Computed values

Compound, System, Method, Remark, Result, measured
GeTe(11-20) [R3m]/Xe(110) [Fm-3m] interface, -, r²SCAN+rVV10, -, ideal work of separation (W_sep) 0.19 J/m2; minimum interfacial distance 3.77 Å; interface dipole Δ 0.37 eV, -
Nb2Se3(10-1) [P21/m]/Si2CN4(100) [Aea2] interface, -, r²SCAN+rVV10, this method failed a lab check: work of separation, ideal work of separation (W_sep) 0.54 J/m2, -
Bi2O2Se(101) [I4/mmm]/SnF4(001) [I4/mmm] interface, -, r²SCAN+rVV10, -, ideal work of separation (W_sep) 0.30 J/m2; minimum interfacial distance 2.86 Å; interface dipole Δ -2.51 eV, -
K2Se3(100) [Cmc21]/GeAsSe(001) [Pnna] interface, -, r²SCAN+rVV10, -, ideal work of separation (W_sep) 0.18 J/m2; minimum interfacial distance 2.80 Å; interface dipole Δ 0.03 eV, -
Co2AlSi2(0001) [P-3m1]/TiTc(111) [Pm-3m] interface, -, r²SCAN+rVV10, -, ideal work of separation (W_sep) 4.54 J/m2; minimum interfacial distance 2.40 Å; work function difference (Co2AlSi2 minus TiTc) 0.73 eV, -
"a-ZrO2–crystalline Mo3Nb interface, with 2 interfacial O atoms per nm²", -, r2SCAN, a learned potential made the glass, vacuum work function of the electrode cleaved from the insulator 4.221 eV; unrelaxed work of adhesion 3.134 J/m2, -
Au(111)–TiO2(101) (rutile structure) interface, -, r²SCAN+rVV10 with HSE06 band edges, -, barrier height ΦBn 0.72 eV, Au on TiO2: Schottky barrier for electrons = 1.1 eV (approximate)
Ni2Si(001) [Pnma]/Bi2Ti4O11(100) [C2/c] interface, -, r²SCAN+rVV10, this method failed a lab check: work of separation, ideal work of separation (W_sep) 1.37 J/m2, -
P21/c TaON(11-1) on Pa-3 MgSe2(100), -, r²SCAN+rVV10, -, ideal work of separation (W_sep) 0.63 J/m2; minimum interfacial distance 2.08 Å; interface dipole Δ -0.39 eV, -
In in place of Si at the interface of WSi2(110) on Si(111), 1.95×10¹⁴ per cm², r2SCAN, an idealized interface; this method failed its lab check, n-type SBH 0.45 eV; p-type SBH 0.33 eV, -
"a-Al2O3–crystalline Ta3Ti interface, with 4.5 interfacial O atoms per nm²", -, r²SCAN with HSE06 band edges, a learned potential made the glass; doubtful, barrier height ΦBp 4.391 eV, -
"a-Al2O3–crystalline Cu3Pd interface, with 4.5 interfacial O atoms per nm²", -, r²SCAN with HSE06 band edges, a learned potential made the glass; doubtful, barrier height ΦBp 2.298 eV, -
P-62m TaN(10-11) on P4/nmm WO3(001), -, r²SCAN+rVV10, this method failed a lab check: work of separation, ideal work of separation (W_sep) 2.14 J/m2, -
W(110)–NiGe(111) (MnP structure) interface, -, r²SCAN+rVV10, -, separation work 4.16 J/m2; work of adhesion (lesser of the work of separation and twice the metal surface energy) 4.16 J/m2; wetting angle θ 86 degrees; interlayer distance at the interface 1.97 Å, -
InSb(110) [F-43m]/Ge3N4(10-10) [P31c] interface, -, r²SCAN+rVV10, -, ideal work of separation (W_sep) 1.39 J/m2; minimum interfacial distance 2.07 Å; interface dipole Δ -0.48 eV, -
"interface of Al(001) on GaAs(001), ending in As", -, r2SCAN, an idealized interface; this method failed its lab check on Si and Ge, n-type SBH 0.47 eV; p-type SBH 0.49 eV, -
PtSi(100) [Pnma]/Mo2C(101) [Pbcn] interface, -, r²SCAN+rVV10, -, ideal work of separation (W_sep) 4.08 J/m2; minimum interfacial distance 2.06 Å; work function difference (PtSi minus Mo2C) 1.08 eV, -
"β-Al0.75In0.5Ga0.75O3–β-Ga1.75In0.25O3 heterointerface, coherently strained to (−201)-oriented β-Ga1.75In0.25O3", -, a dielectric-dependent hybrid + spin-orbit coupling, this method failed a lab check: barrier for holes, valence band lineup (β-Al0.75In0.5Ga0.75O3 measured from β-Ga1.75In0.25O3) 0.114 eV, -
"AlP0.125As0.875–Ga0.125Al0.875As heterointerface, coherently strained to (001)-oriented GaAs", -, HSE06 + spin-orbit coupling, -, conduction band lineup (Ga0.125Al0.875As measured from AlP0.125As0.875) 0.119 eV; valence band lineup (AlP0.125As0.875 measured from Ga0.125Al0.875As) -0.129 eV; calculated band gap Eg of AlP0.125As0.875 1.974 eV; calculated band gap Eg of Ga0.125Al0.875As 1.965 eV, -
a-HfSiO4–crystalline W3TiC4 interface, -, r²SCAN with HSE06 band edges, a learned potential made the glass; doubtful, barrier height ΦBp 4.174 eV, -
BN(0001) [P63/mmc] deposited on B4C(010) [Cm], -, r²SCAN+rVV10 with HSE06 band edges, -, valence band lineup (BN measured from B4C) -0.90 eV; conduction band lineup (BN measured from B4C) 0.83 eV, -
a-HfO2–GaY interface, -, r2SCAN, a learned potential made the glass; this method failed a lab check: effective work function on HfO₂, effective work function (EWF) 3.343 eV, -
"InP–InP0.8125As0.1875 heterointerface, coherently strained to (110)-oriented GaAs0.375Sb0.625", -, HSE06 + spin-orbit coupling, -, conduction band lineup (InP0.8125As0.1875 measured from InP) -0.052 eV; valence band lineup (InP measured from InP0.8125As0.1875) -0.083 eV; calculated band gap Eg of InP 1.263 eV; calculated band gap Eg of InP0.8125As0.1875 1.129 eV, -
PrPt2(111) [Fd-3m]/WN(0001) [P-6m2] interface, -, r²SCAN+rVV10, -, ideal work of separation (W_sep) 4.50 J/m2; minimum interfacial distance 2.08 Å; work function difference (PrPt2 minus WN) -3.59 eV, -
V on GaN(0001), -, r2SCAN, -, specific interface energy γi -0.62 J/m2, -
interfacial Sc occupying Ga or In lattice sites in the In0.5Ga0.5As/InP(001) heterostructure, 1.43×10¹⁴ cm⁻², HSE06, -, segregation energy from bulk InP -0.01 eV; segregation energy from bulk In0.5Ga0.5As -0.22 eV; partition energy in In0.5Ga0.5As relative to InP 0.20 eV; band offset shift (In0.5Ga0.5As − InP) 0.00 eV, -
NbPd3(112) [I4/mmm] deposited on GdAlO3(001) [Pnma], -, r²SCAN+rVV10 with HSE06 band edges, this method failed a lab check: a barrier's change between two metals on one substrate; 4f levels left out, barrier height ΦBn 2.81 eV; barrier height ΦBp 4.03 eV, -
MoS2(0001) [R3m]/SrZnF4(101) [I41/a] interface, -, r²SCAN+rVV10, -, ideal work of separation (W_sep) 0.31 J/m2; minimum interfacial distance 2.64 Å; interface dipole Δ -0.86 eV, -
Mg2Cu/α-Ga2O3(0001) Schottky contact, -, r²SCAN with HSE06 band edges, this method failed its lab check, barrier height ΦBn -0.75 eV; barrier height ΦBp 5.37 eV, -
P63/mmc Tl(10-11) on P21/c HfO2(11-1), -, r²SCAN+rVV10, -, minimum interfacial distance 2.49 Å; interface dipole Δ -0.22 eV, -
Ni(001)–YAlO3(100) (orthorhombic perovskite structure) interface, -, r²SCAN+rVV10 with HSE06 band edges, -, barrier height ΦBn 3.09 eV, -
BeTe(110) [F-43m]/CuBr(110) [F-43m] interface, -, r²SCAN+rVV10, -, ideal work of adhesion 0.79 J/m2; minimum distance across the interface 2.31 Å; interface dipole Δ 0.17 eV, -